DFT results

- HfTe (hafnium telluride) (No. 109): DFT-PBEsol lowest zone-center optical phonon frequency (negative if imaginary) 95.17 cm⁻¹